First-principles data

| formula | case | functional | shortest Cl-Rh distance from the solute [Å] | Bader charge of the Cl solute [e] | Voronoi volume of the Cl solute [Å³] |
|---|---|---|---|---|---|
| Cl-doped Rh Σ5 (310)[001] symmetric tilt grain boundary (fcc) | most stable solute configuration, Γ = 1/0.91 atoms/nm² | r²SCAN | 2.33 | -0.45 | 15.5 |